Computed values

| compound | symmetry | case | method | remark | result | measured |
|---|---|---|---|---|---|---|
| tetragonal ordered Mg₀.₅Hg₀.₅I₂ | #115 | biaxially strained by -1.5% in the (001) plane | PBE+D3(BJ) | - | volume 39.4 Å³ per atom | - |
| monoclinic Fe2 Mn1 Ni6 Pd3 | #6 | +0.75% uniaxial deformation along [001] | PBEsol | - | volume 11.9 Å³ per atom | - |
| rutile IrO₂ | - | (110) in-plane biaxial strain of +1.5%, no out-of-plane cell relaxation | LDA | - | electronic DOS in a window of about ±0.2 eV centered on the Fermi energy 0.518 states/eV per atom | - |
| alpha-GaN | - | biaxially strained by +2% in the (0001) plane | HSE06@PBE | - | calculated band gap Eg 2.64 eV | unstrained GaN (2H, P63mc): band gap 3.44 eV (direct) |
| tetragonal Ba1 O6 Pb1 Sn2 | #107 | - | LDA+U | doubtful | hole effective mass mh* harmonically averaged over directions 1.198 m₀ | - |
| Zr3CN2 | P-3m1 | +0.75% biaxial strain in the (11-20) plane | PET-OMat-S (machine-learned potential) | - | E_strained − E_unstrained 1.945 meV/atom; mean biaxial stress (tension positive) 3.331 GPa | - |
| rhombohedral ordered Zr₀.₅Ti₀.₅N | #166 | (0001) in-plane biaxial strain of +2%, no out-of-plane cell relaxation | PBE | - | electronic DOS in a window of about ±0.2 eV centered on the Fermi energy 0.402 states/eV per atom | - |
| hexagonal Nb1 P1 | #187 | - | optB88-vdW | - | electronic DOS in a window of about ±0.2 eV centered on the Fermi energy 0.311 states/eV per atom | - |
| trigonal Nb1 S3 Se1 Ti1 | #156 | - | rev-vdW-DF2 | - | electronic DOS in a window of about ±0.4 eV centered on the Fermi energy 0.586 states/eV per atom | - |
| hexagonal C2 Nb3 | #194 | - | r²SCAN | - | formation energy from the elements -0.48 eV per atom | - |
| cubic Be1 P1 Pr3 Se4 | #215 | external pressure of 3 GPa | MACE-MPA-0 (machine-learned potential) | - | volume 26.8 Å³ per atom | - |
| ZrSiC2 | P63mc | - | PET-OMat-S+D3(BJ) (machine-learned potential) | without LO-TO splitting | ω_max(Γ) 798 cm-1 | - |